{"compound": "Pd6HgTe2", "space_group": "I4mm", "method": "r2SCAN+rVV10", "ρ_calc [g cm⁻³]": 10.78, "energy above the lowest-energy combination of other phases [meV/atom]": 22, "cohesive energy [eV per atom]": 3.87, "DOS(EF) [per eV per atom]": 0.58}
{"compound": "TaNiGe", "space_group": "Pnma", "method": "r²SCAN", "ρ_calc [g cm⁻³]": 12.37, "energy above the lowest-energy combination of other phases [meV/atom]": -77, "cohesive energy [eV per atom]": 5.95, "DOS(EF) [per eV per atom]": 0.45}
{"compound": "TaSb3O7", "space_group": "P-1", "method": "r2SCAN+rVV10", "ρ_calc [g cm⁻³]": 6.81, "energy above the lowest-energy combination of other phases [meV/atom]": 105, "cohesive energy [eV per atom]": 5.24}
{"compound": "TmFe2Si2", "space_group": "I4/mmm", "method": "r²SCAN", "ρ_calc [g cm⁻³]": 7.37, "energy above the lowest-energy combination of other phases [meV/atom]": -44, "DOS(EF) [per eV per atom]": 0.29}
{"compound": "MnCo2In2", "space_group": "Immm", "method": "r²SCAN", "ρ_calc [g cm⁻³]": 8.41, "energy above the lowest-energy combination of other phases [meV/atom]": 173, "cohesive energy [eV per atom]": 3.41, "DOS(EF) [per eV per atom]": 0.51}
{"compound": "Pd4AuIn3", "space_group": "P4/mmm", "method": "r2SCAN+rVV10", "ρ_calc [g cm⁻³]": 11.95, "energy above the lowest-energy combination of other phases [meV/atom]": 13, "cohesive energy [eV per atom]": 4.22, "DOS(EF) [per eV per atom]": 0.34}
{"compound": "keithconnite (Pd20Te7)", "method": "r2SCAN+rVV10", "ρ_calc [g cm⁻³]": 10.96, "energy above the lowest-energy combination of other phases [meV/atom]": -7, "cohesive energy [eV per atom]": 4.21, "DOS(EF) [per eV per atom]": 0.48}
{"compound": "MgPtO3", "space_group": "R3c", "method": "r²SCAN", "ρ_calc [g cm⁻³]": 8.46, "energy above the lowest-energy combination of other phases [meV/atom]": 21, "cohesive energy [eV per atom]": 4.76}
{"compound": "MgNbN2", "space_group": "R-3m", "method": "r²SCAN", "ρ_calc [g cm⁻³]": 5.78, "energy above the lowest-energy combination of other phases [meV/atom]": 90, "cohesive energy [eV per atom]": 5.65, "DOS(EF) [per eV per atom]": 0.30}
{"compound": "Cu2InGaO4", "space_group": "P-3m1", "method": "r²SCAN", "ρ_calc [g cm⁻³]": 6.36, "energy above the lowest-energy combination of other phases [meV/atom]": 66, "cohesive energy [eV per atom]": 4.41}
{"compound": "2H-CuAlO2", "space_group": "P63/mmc", "method": "r²SCAN", "ρ_calc [g cm⁻³]": 5.14, "energy above the lowest-energy combination of other phases [meV/atom]": -27, "cohesive energy [eV per atom]": 5.58, "experiment": "CuAlO2 (rhombohedral, R-3m): density 5.104 g/cm³ (X-ray)"}
{"compound": "Ba4CaCu2O6(CO3)", "space_group": "Cmm2", "method": "r2SCAN+U+rVV10", "ρ_calc [g cm⁻³]": 5.38}
{"compound": "Ca2PtIrO6", "space_group": "C2/m", "method": "r²SCAN", "ρ_calc [g cm⁻³]": 8.23, "energy above the lowest-energy combination of other phases [meV/atom]": 5, "cohesive energy [eV per atom]": 5.23}
{"compound": "SrNi2Sb2", "space_group": "I4/mmm", "method": "r²SCAN", "ρ_calc [g cm⁻³]": 7.00, "energy above the lowest-energy combination of other phases [meV/atom]": 12, "cohesive energy [eV per atom]": 3.80, "DOS(EF) [per eV per atom]": 0.46}
{"compound": "AgSbS16F6", "space_group": "C2/c", "method": "r2SCAN+rVV10", "ρ_calc [g cm⁻³]": 2.80, "energy above the lowest-energy combination of other phases [meV/atom]": -16, "cohesive energy [eV per atom]": 3.29}
{"compound": "Mg2ZnTe3", "space_group": "Cmc21", "method": "r²SCAN", "ρ_calc [g cm⁻³]": 4.29, "energy above the lowest-energy combination of other phases [meV/atom]": 12, "cohesive energy [eV per atom]": 2.84}
{"compound": "α-Ga2O3", "space_group": "R-3c", "method": "r²SCAN", "ρ_calc [g cm⁻³]": 6.46, "energy above the lowest-energy combination of other phases [meV/atom]": 18, "cohesive energy [eV per atom]": 4.91, "experiment": "density 6.44 g/cm³ (alpha); Ga2O3 (C2/m): cohesive energy 4.94 eV per atom (heats of formation)"}
{"compound": "CuBSeS", "space_group": "I212121", "method": "r²SCAN", "ρ_calc [g cm⁻³]": 4.99, "energy above the lowest-energy combination of other phases [meV/atom]": 37, "cohesive energy [eV per atom]": 4.20}
{"compound": "Y3NiSn2", "space_group": "Pnma", "method": "r2SCAN+rVV10", "ρ_calc [g cm⁻³]": 6.19, "energy above the lowest-energy combination of other phases [meV/atom]": 12, "cohesive energy [eV per atom]": 4.93, "DOS(EF) [per eV per atom]": 0.50}
{"compound": "CuPdO2", "space_group": "Pmmm", "method": "r²SCAN", "ρ_calc [g cm⁻³]": 7.19, "cohesive energy [eV per atom]": 4.08, "DOS(EF) [per eV per atom]": 0.281}
{"compound": "Zr3WN6", "space_group": "Iba2", "method": "r2SCAN+rVV10", "ρ_calc [g cm⁻³]": 7.16, "energy above the lowest-energy combination of other phases [meV/atom]": 24, "cohesive energy [eV per atom]": 6.96}
{"compound": "Rb4MgCl6", "space_group": "R-3c", "method": "r2SCAN+rVV10", "ρ_calc [g cm⁻³]": 2.89, "energy above the lowest-energy combination of other phases [meV/atom]": 0, "cohesive energy [eV per atom]": 3.48}
{"compound": "SrSn3Se4", "space_group": "P4/mmm", "system": "no spin", "method": "optB86b-vdW", "ρ_calc [g cm⁻³]": 5.61, "DOS(EF) [per eV per atom]": 0.003}
{"compound": "Be2PN3", "space_group": "Cmc21", "method": "r2SCAN+rVV10", "ρ_calc [g cm⁻³]": 3.24, "energy above the lowest-energy combination of other phases [meV/atom]": -170, "cohesive energy [eV per atom]": 5.51}
{"compound": "Pb3ZnNb2O9", "space_group": "Cm", "method": "r²SCAN", "ρ_calc [g cm⁻³]": 8.25, "energy above the lowest-energy combination of other phases [meV/atom]": 32, "cohesive energy [eV per atom]": 5.31}
{"compound": "Ca3Al2O6", "space_group": "R-3c", "method": "r²SCAN", "ρ_calc [g cm⁻³]": 2.98, "energy above the lowest-energy combination of other phases [meV/atom]": 47, "cohesive energy [eV per atom]": 6.02, "experiment": "Ca3Al2O6 (cubic, Pa-3): density 3 g/cm³ (theoretical density)"}
{"compound": "Mn3Ga2O8", "space_group": "C2/m", "method": "r2SCAN+U", "ρ_calc [g cm⁻³]": 4.85, "energy above the lowest-energy combination of other phases [meV/atom]": 12}
{"compound": "AgMg2InSe4", "space_group": "I-42m", "method": "r2SCAN+rVV10", "ρ_calc [g cm⁻³]": 4.55, "energy above the lowest-energy combination of other phases [meV/atom]": 17, "cohesive energy [eV per atom]": 3.50}
{"compound": "Sm-type Tm", "method": "rev-vdW-DF2", "ρ_calc [g cm⁻³]": 9.71, "energy above the lowest-energy combination of other phases [meV/atom]": 0, "DOS(EF) [per eV per atom]": 1.28, "experiment": "Tm (hexagonal, P63/mmc): density 9.318 g/cm³ (293 K)"}
{"compound": "Ba5As2O2", "space_group": "P4/mmm", "method": "r²SCAN", "ρ_calc [g cm⁻³]": 5.15, "energy above the lowest-energy combination of other phases [meV/atom]": 42, "cohesive energy [eV per atom]": 4.34}
{"compound": "tetragonal Sr2NiWO6", "method": "r2SCAN+U", "ρ_calc [g cm⁻³]": 6.94, "energy above the lowest-energy combination of other phases [meV/atom]": -33, "experiment": "Sr2NiWO6 (tetragonal double perovskite, I4/m): density 6.97 g/cm³ (powder, nanostructure, 292 K, X-ray density, nanocrystalline, 49 nm crystallites, XRD Rietveld refinement)"}
{"compound": "ordered Sn0.875Si0.125O2", "space_group": "Immm", "method": "r²SCAN", "ρ_calc [g cm⁻³]": 6.69, "energy above the lowest-energy combination of other phases [meV/atom]": 71, "cohesive energy [eV per atom]": 4.98}